DFT results

B3 magnesium telluride, temperature: 300
functional: r2SCAN
lattice thermal conductivity in its best direction at 300 K by the Boltzmann equation in r2SCAN: 18.10 W/(m K)
mean lattice thermal conductivity with one isotope of each element at 300 K by the Boltzmann equation in r2SCAN: 19.19 W/(m K)
share of the heat-carrying phonons' scattering that is by four-phonon collisions at 300 K by the Boltzmann equation in r2SCAN: 18.7 %
free path beyond which half of the heat is carried at 300 K by the Boltzmann equation in r2SCAN: 124.6 nm
lattice thermal conductivity along a at 300 K by the Boltzmann equation in r2SCAN: 18.10 W/(m K)
lattice thermal conductivity along b at 300 K by the Boltzmann equation in r2SCAN: 18.10 W/(m K)